## hydrolytic cleavage of the germanium–silicon bond of the SiGe model compound Ge(SiH3)(OH)2-SiH3 by H3O⁺ in aqueous acid, 3 further explicit waters, etchant at 1 mol/L, direct path with no adduct
ωB97M-V/C-PCM//B3LYP-D4 results
remark: this method missed its lab check; the change with temperature is unreliable; probably too high, as the hydronium must stay beside the bond; ωB97M-V's barriers for Ge and SiGe are far above those from measured etch rates
log10 of the Eyring rate per bond in s⁻¹ (80 °C, 1 mol/L of etchant): -19.5
log10 of the Eyring rate per bond in s⁻¹ (160 °C, 1 mol/L of etchant): -15.6

## bare Mo(110), reaction Mo(PhEt)2 → C16H19Mo* + H* (by C-H scission; Mo(PhEt)2 = bis(ethylbenzene)molybdenum) at a full inhibitor layer of acetylacetone (enol) (bound by Hacac → C5H7O2* + ½ H2; 3.3 per nm²), 1.54 nm² cell, gas at 10 Pa
transition-state theory on r²SCAN+rVV10 results
remark: not checked against measurements; with estimated vibrations
log10 of the prefactor of the reaction from the adsorbed state in s⁻¹ (250 °C): 12.5
log10 of the rate constant of the reaction from the adsorbed state in s⁻¹ (250 °C): -6.7